Calculated properties

1. In-site Al near the a-HfO₂/a-In₂O₃ interface, 6.7 Å deep in a-In₂O₃, measured from interface 1: TASK (remark: one site in one model; shallow levels aren't counted) charge state stable throughout the band gap of amorphous In₂O₃ 0.00 e